Computed values

At the HSE06 level, the (100) surface of Ti3TaW4 (Cmm2, orthorhombic) (film 4.7 angstroms in thickness) shows a density of states within about 0.2 eV of the Fermi level of 0.599 states/eV per atom.

At the r2SCAN level, the (110) surface of AgCu2Al (P4mm) (10.9 Å film) shows a surface energy of 1.22 J/m2.

At the r2SCAN+rVV10 level, RbLi2YCl6 (R-3, rhombohedral) shows a volume of 28.5 Å³/atom.

At the r2SCAN+SOC level, the (101) surface of Pt3Cu4 (I4/mmm, tetragonal) (film 8.2 angstroms in thickness) shows a work function of 4.92 eV.

At the PBEsol level, Zr2Ni4ZnAl (P-3m1, trigonal) shows an elastic constant C33 of 248.6 GPa, an elastic constant C44 of 56.36 GPa, a Poisson's ratio (Hill average) of 0.335, a longitudinal speed of sound in a polycrystal of 5.685 km/s, a transverse speed of sound in a polycrystal of 2.830 km/s and an elastic Debye temperature of 390.9 K.

According to r2SCAN, an aluminum dopant on a gallium site (AlGa) in Sc5Pt4Ga (P4/mmm, tetragonal) (1/4 substitution) has a lattice constant a of 3.292 Å, a lattice constant c of 16.60 Å, a mean distance from the doped site to its 14 nearest neighbours of 3.050 Å and a change in volume per atom of 0.311 %.

According to r2SCAN, a scandium dopant on a magnesium site (ScMg) in rocksaline MgMoN2 (Sc doping level: 12.5%) has a lattice constant a of 2.931 Å, a lattice constant c of 10.51 Å, a mean distance from the doped site to its 6 nearest neighbours of 2.169 Å and a change in volume per atom of 1.330 %.

According to rMS-RPBEl, a magnesium dopant on a tin site (MgSn) in chalcopyrite zinc tin arsenide (1/8 substitution) (remark: doubtful: it includes the strain energy of another functional's geometry) has a substitution energy of 0.41 eV.